RPBE on r2SCAN+rVV10 geometries gives free-standing defect-free H-phase MoS2 monolayer with one Ti adatom, at 4% biaxial tensile strain (remark: not checked against measurements; may not be converged; assumes that the spin changes freely) a through-plane migration barrier across the sheet from the deepest site of 1.02 eV.
ωB97M-V//ωB97X-D3(BJ) gives the gas-phase reaction of WO2Cl2 with (CH3)2NNH2 giving WO2(CH3N(CH3)NH)Cl and HCl (remark: this method missed its lab check on transition metals' reaction enthalpies) an enthalpy of reaction at 298 K of -7.5 kJ/mol, a Gibbs free energy of the products relative to the reactants at 100 °C and 1 bar of 4.1 kJ/mol, a Gibbs free energy of the products relative to the reactants at 200 °C and 1 bar of 7.2 kJ/mol, a Gibbs free energy of the products relative to the reactants at 300 °C and 1 bar of 10.2 kJ/mol and a Gibbs free energy of the products relative to the reactants at 400 °C and 1 bar of 13.1 kJ/mol.
DFT (r2SCAN) predicts that the Mg-doped Σ17(530)[001] symmetric tilt grain boundary in bcc Mo (replacing Mo, 1.15 solute atoms per nm²) has a min. Mg-Mo interatomic distance, d_min of 2.73 Å, a Q_Bader of solute Mg of 1.56 e and an expansion normal to the boundary relative to the clean boundary of 0.02 Å.
ωB97X-D3(BJ) predicts that gaseous YH(OiPr)2 (name: hydridodiisopropoxoyttrium) has a vibrational zero-point energy of 5.454 eV.
DD-PBE0 on HSE06 geometries predicts that Rh on the In site in bixbyite indium oxide (charge +2, spin 1, on the In site with 6 O at a mean 2.18 Å, about Ci symmetry, nucleus: Rh with 6 O at 1.87 to 2.03 Å, part of the defect and with the most spin) (remark: transition-metal guests' couplings missed their lab check; the orbital term is left out, and may be large) has a ¹⁰³Rh isotropic hyperfine coupling constant A_iso of 35.2 MHz and an anisotropic ¹⁰³Rh hyperfine constant b (A∥ = a + 2b) of -10.4 MHz.
hybrid DFT (HSE06) gives a defect pair of Y on the Al site and an O vacancy defect in corundum (alumina) (charge +1, spin 1/2, about C1 symmetry, nucleus: Al with 5 O at 1.79 to 1.98 Å, 2.94 Å from the atom with the most spin) (remark: the isotropic part lacks core polarization) a ²⁷Al Fermi contact coupling A_iso of 48.1 MHz and an axial part b of the aluminum-27 hyperfine interaction (A∥ = A_iso + 2b) of 8.17 MHz.
r2SCAN+rVV10 gives cluster of 6 Re atoms on Rh(111) (most stable structure located, not reacted with the substrate) (remark: this method missed its lab check; the program warned about an electronic state; the slab's magnetism may be an artefact) an Eb = [n E_adatom/slab − E_cluster/slab − (n − 1) E_slab]/n of 1.27 eV, a detachment energy of one atom to an isolated adatom of 1.72 eV, an energy per atom above the bulk-metal reference of 1.49 eV, an energy released per atom on forming the adsorbed cluster from free gas-phase atoms (positive if exothermic) of 6.47 eV, an E_frag (4 + 2 atoms, fragments adsorbed) of 2.52 eV and an E_frag (3 + 3 atoms, fragments adsorbed) of 2.25 eV.
r2SCAN molecular dynamics gives one impact of a neutral 25 eV Cl atom on freestanding 1L h-BN (incident along the normal, on a line that passes 0.71 Å from B at the top and 0.73 Å from N at the top, slab at 0 K) (remark: one trajectory, not a mean) a maximum depth d_max of Cl below the topmost host atom (negative above it) of -0.18 Å, a minimum projectile–B separation during the impact of 1.38 Å, a minimum projectile–N separation during the impact of 1.53 Å, a maximum recoil energy of any B target atom of 4.71 eV and a maximum recoil energy of any N target atom of 8.45 eV.
DFT (r2SCAN) gives an O atom (bonded to 1 In, 1 Ga and 1 Zn; 2.22 Å from the defect) at interstitial H (charge -1; as a hydroxyl; nearest metals Ga at 2.4 Å, Ga at 2.7 Å, Ga at 2.7 Å, Zn at 2.7 Å and Zn at 2.7 Å) in amorphous phase of In-Ga-Zn-O with 1:3:2 cation stoichiometry (remark: not checked against measurements; a learned potential made the glass; metals trap two of the electrons, and in HSE06 such forms are almost never as stable as charge +1; includes a lasting rearrangement of the glass; without the cell's charged background, about 0.2 eV higher per unit of positive charge; with the core hole its sign may differ) a ΔEB(O 1s, initial state) with respect to the pristine-film O average of -0.33 eV and a change in the atom's initial-state O 1s binding energy on introducing the defect of 0.23 eV.
HSE06 on r2SCAN geometries predicts that Sn-doped GaN (P63mc, 2.78% of N sites substituted, 1.2×10²¹ cm⁻³) (periodically repeated neutral dopants, lattice constants fixed at the undoped r2SCAN values, no SOC) (remark: not checked against measurements) has a calculated mean energy of the third-lowest majority-spin Sn p level in the gap (above the valence band edge) of 1.79 eV, a calculated bottom of the third-lowest majority-spin Sn p level in the gap (above the valence band edge) of 1.71 eV, a calculated top of the third-lowest majority-spin Sn p level in the gap (above the valence band edge) of 1.92 eV, a filling of the third-lowest majority-spin Sn p level in the gap of 100 % and a share on Sn of the third-lowest majority-spin Sn p level in the gap of 35 %.
r2SCAN+rVV10 gives Al(111) with adsorbed SiH2I2 and no other surface species or termination layer (molecular adsorption, coverage 0.91 nm⁻²) a Δφ upon adsorption of 0.42 eV.
HSE06 on r2SCAN geometries gives a Zn atom (bonded to 4 O; 3.92 Å from the defect) at interstitial H (charge -1; as H on metal; nearest metals In at 1.8 Å, Zn at 1.8 Å, Zn at 2.8 Å, Zn at 2.9 Å and Zn at 3.0 Å) in a-InZnO (In:Zn = 1:5) (remark: such values missed their lab check; a learned potential made the glass; usually not the lowest form at this charge) a ⁶⁷Zn NMR quadrupolar coupling parameter C_Q of -22.8 MHz.
r2SCAN+rVV10 predicts that a neutral Pb atom on Si's site in strained Si(001)-2x1:H (+3.0% in-plane, negative for compression) (periodic surface cell, 2.51 nm²) (remark: this method missed its lab check) has an E_seg, 9th → 6th layer (negative if favorable) of -0.02 eV.
RPBE//rev-vdW-DF2 gives the reaction Ti(CH3)2Cp2* → Ti(CH3)Cp2* + CH3* on Si-terminated C54-TiSi2(111) precovered with 7.7 CH3 per nm² (cell cross-section 1.82 nm^2) (remark: the surface itself rearranges; the reactant is unbound in this method, so this means little) an activation energy from the adsorbed reactant of 1.59 eV.
PBEsol on r2SCAN geometries predicts that an added Y atom in a-Ta39Al14N47 (initial guess: largest voids, structure relaxed, mean across sites) (remark: the same calculation in r2SCAN missed its lab check; a learned potential made the glass; other atoms move most in some hops; single hops understate the barrier to diffusion) has a minimum single-hop barrier of 1.93 eV and a saddle-point energy of the lowest-barrier hop relative to bulk Y of 1.29 eV.
DFT (PBEsol) predicts that diffusion of the pair of substitutional Sb and a vacancy on Si sites along the coincidence interface of tetragonal MoSi2(110) with Ti-terminated TiN(111) (4:9 lattice match, 0.1° rotation, strains of 0.9% and 0.6% in TiN) (remark: the same calculation in r2SCAN missed its lab check; an idealized interface) has a migration energy barrier in the [-111] direction of 2.55 eV, an in-plane diffusion barrier ⊥ [-111] of 2.55 eV, an excess migration barrier over bulk for the easiest direction of 1.57 eV and a migration barrier in the easiest direction minus the bulk's, plus the segregation energy of 0.27 eV.